orthorhombic TiGe5 (Cmcm) by r²SCAN → density ρ 5.80 g/cm3, energy relative to competing phases 197 meV per atom, cohesive energy 4.04 eV per atom, N(E_F) 0.27 per eV per atom
triclinic Ni2InGaO5 (P-1) by r2SCAN+U → density ρ 6.45 g/cm3, energy relative to competing phases 31 meV per atom
rhombohedral Zn2In2S5 (R3m) by optB86b-vdW → density ρ 4.34 g/cm3, energy relative to competing phases 72 meV per atom
monoclinic CsFe12Si16O48 (C2) by r2SCAN+U+rVV10 → density ρ 3.39 g/cm3, energy relative to competing phases 32 meV per atom
rhombohedral CsBeVS3 (R3m) by r²SCAN → density ρ 3.95 g/cm3, energy relative to competing phases 157 meV per atom, cohesive energy 4.19 eV per atom, N(E_F) 0.11 per eV per atom
tetragonal FeZn (P4/mmm) by r²SCAN → density ρ 8.04 g/cm3, energy relative to competing phases 9 meV per atom, cohesive energy 3.07 eV per atom, N(E_F) 0.40 per eV per atom
monoclinic Cu2FeF6 (P2_1/c) by r2SCAN+U → density ρ 4.70 g/cm3, energy relative to competing phases 20 meV per atom
trigonal Ti6Mn6Co3Ga2Si (P-3m1) by r²SCAN → density ρ 6.50 g/cm3, energy relative to competing phases 104 meV per atom, cohesive energy 4.30 eV per atom, N(E_F) 0.57 per eV per atom
monoclinic KFe2Ti4O11(OH) (C2/m) by r2SCAN+U → density ρ 3.85 g/cm3, energy relative to competing phases 26 meV per atom
monoclinic LiTiSCl3 (P2/m) by rev-vdW-DF2 → density ρ 2.59 g/cm3, energy relative to competing phases 30 meV per atom
monoclinic ZnGe2P2 (C2) by r2SCAN+rVV10 → density ρ 4.46 g/cm3, energy relative to competing phases 9 meV per atom, cohesive energy 3.59 eV per atom
tetragonal Cs3LiSr6Si16 (I-42d) by r²SCAN → density ρ 2.99 g/cm3, energy relative to competing phases 164 meV per atom, cohesive energy 3.62 eV per atom